* Ti3Sn intermetallic (space group Pm-3m), uniaxial strain ε = +1% along [111]: DFT-HSE06 (remark: without LO-TO splitting) top zone-centre optical mode 261 cm⁻¹
* GaAlPSb (space group Pmc21): PET-OMAD-S (machine-learned potential) (remark: without LO-TO splitting) top zone-centre optical mode 420 cm⁻¹
* C2CuN2Te2 (space group P-1): r2SCAN+D3(BJ) (remark: without LO-TO splitting) top zone-centre optical mode 2170 cm⁻¹
* Ti2RuMoC4 (space group P2/m): PET-MAD-S 1.6 (machine-learned potential) (remark: without LO-TO splitting) top zone-centre optical mode 701 cm⁻¹
* cesium rubidium bismuth sulfide CsRbBi2S4 (space group C2), under +1.2% shear between [100] and [010]: DFT-HSE06 (remark: without LO-TO splitting) top zone-centre optical mode 316 cm⁻¹
* ordered Al0.5In0.5Sc (space group Pmmm): MACE-MPA-0 (machine-learned potential) (remark: without LO-TO splitting) top zone-centre optical mode 244 cm⁻¹
* AsS2Sc3 (space group Immm): HSEsol (remark: without LO-TO splitting) top zone-centre optical mode 325 cm⁻¹
* Li5NBr2 (space group Immm), +1.12% shear strain between [010] and [100]: DFT-HSE06 (remark: without LO-TO splitting) top zone-centre optical mode 657 cm⁻¹
* yttrium gold germanide YAu2Ge2 (space group I4/mmm), pressure: 6 GPa: HSEsol (remark: without LO-TO splitting) top zone-centre optical mode 327 cm⁻¹
* Mn2As (dimanganese arsenide) (space group P4/nmm), uniaxial strain ε = +1% along [100]: PET-OMat-S (machine-learned potential) (remark: without LO-TO splitting) top zone-centre optical mode 307 cm⁻¹
* BaCaPd2Al4 (space group Amm2): PET-OMAD-S (machine-learned potential) (remark: without LO-TO splitting) top zone-centre optical mode 327 cm⁻¹
* HfNbTa2C4 (space group P2/m): DFT-PBEsol (remark: without LO-TO splitting) top zone-centre optical mode 710 cm⁻¹
* A15 AuTa3, +1% [001] uniaxial strain, lateral dimensions fixed: MACE-MPA-0 (machine-learned potential) (remark: without LO-TO splitting) top zone-centre optical mode 88 cm⁻¹
* Pt3SeS3Te2 (space group P3m1): rVV10 (remark: without LO-TO splitting) top zone-centre optical mode 284 cm⁻¹
* ordered In0.6Ga0.4P (space group I-4m2): DFT-r2SCAN (remark: without LO-TO splitting) top zone-centre optical mode 359 cm⁻¹
* rhombohedral graphite (carbon) (space group R-3m): optB88-vdW (remark: doubtful: the k-mesh, or the interpolation on it, may be too coarse; without LO-TO splitting) top zone-centre optical mode 1549 cm⁻¹ [measured: C (diamond, Fd-3m): highest zone-centre phonon 1332 cm⁻¹ (single crystal, Raman)]
* ordered In0.8Ga0.2Sb (space group Imm2), under biaxial strain of -2.4% in the (001) plane: DFT-r2SCAN (remark: without LO-TO splitting) top zone-centre optical mode 211 cm⁻¹
* NiGe (nickel germanide) (space group Pmmn): PET-MAD-S 1.6 (machine-learned potential) (remark: without LO-TO splitting) top zone-centre optical mode 298 cm⁻¹
* V2Pb intermetallic (space group I4/mmm): DFT (LDA) (remark: without LO-TO splitting) top zone-centre optical mode 263 cm⁻¹
* cesium iridium telluride CsIrTe2 (space group P-3m1): r2SCAN+D3(BJ)-ATM (remark: without LO-TO splitting) top zone-centre optical mode 177 cm⁻¹
* V5Cu intermetallic (space group Cmmm): PET-MAD-S 1.6 (machine-learned potential) (remark: without LO-TO splitting) top zone-centre optical mode 276 cm⁻¹
* TeSe2 (space group R-3m): r2SCAN+D3(BJ) (remark: without LO-TO splitting) top zone-centre optical mode 222 cm⁻¹
* scandium indium gallium oxide Sc2InGaO6 (space group P-3m1): r2SCAN+D3(BJ) (remark: without LO-TO splitting) top zone-centre optical mode 670 cm⁻¹
* Rb2K2Sr3CaP4 (space group Fmm2): MACE-MPA-0+D3(BJ) (machine-learned potential) (remark: without LO-TO splitting) top zone-centre optical mode 242 cm⁻¹
* yttrium palladium germanide YPd2Ge2 (space group I4/mmm), uniaxial strain ε = +0.5% along [100]: DFT-PBEsol (remark: without LO-TO splitting) top zone-centre optical mode 270 cm⁻¹
* barium palladium tin silicide BaPdSnSi2 (space group I4mm), under +4.5% shear between [001] and [110]: MACE-MPA-0 (machine-learned potential) (remark: without LO-TO splitting) top zone-centre optical mode 263 cm⁻¹
* Sc6Ag4AlIn intermetallic (space group I4/mmm): DFT-PBEsol (remark: without LO-TO splitting) top zone-centre optical mode 275 cm⁻¹
* IrPtSn4 intermetallic (space group P4/mmm), +1.6% equibiaxial strain in (001), other strain components zero: DFT-r2SCAN (remark: without LO-TO splitting) top zone-centre optical mode 183 cm⁻¹
* TaW3 intermetallic (space group Immm), under biaxial strain of -2% in the (001) plane: EAM (force field) (remark: without LO-TO splitting) top zone-centre optical mode 219 cm⁻¹
* CN3TiW3 (space group Pmm2): DFT-PBEsol (remark: without LO-TO splitting) top zone-centre optical mode 690 cm⁻¹
* strontium selenide Sr2Se3 (space group I4_1md), pressure: 3 GPa: DFT-PBEsol (remark: without LO-TO splitting) top zone-centre optical mode 230 cm⁻¹
* MoAgNi2 intermetallic (space group Pmm2): DFT-PBEsol (remark: without LO-TO splitting) top zone-centre optical mode 258 cm⁻¹